We ran RPBE//r2SCAN+rVV10 on the reaction Zr* + 4 F* + 4 HCl(g) → Zr vacancy + ZrCl4(g) + 4 HF(g) at a top Zr atom (originally bonded to 6 F; already out on the surface, 6.4 Å from its lattice site) on fluorinated monoclinic ZrO2(-111), with 18.0 F per nm² (in a rebuilt form of the surface, 1.33 nm² cell) (remark: r2SCAN+rVV10 missed its lab check on which materials etch; the surface has many rebuilt forms, and lower ones may exist; the surface is metastable, as it has a lower form) and found that its overall reaction energy per atom removed is 1.87 eV.